Computed values

| Compound | Space group | Case | Theory | Remark | Charge-state transition level (-/2-) referenced to the VBM [eV] |
|---|---|---|---|---|---|
| ordered Mg0.25Zn0.75Se | P-43m | Pt dopant on a Mg site, alloy with an ordered atomic arrangement | G0W0 from r2SCAN + r2SCAN relaxation energies | spin-orbit coupling matters here, and is left out; less sure for a partly filled d or f shell; a charge may not be stable; the host's gap may be too narrow; not converged with the cell's size; not checked against measurements | 2.66 |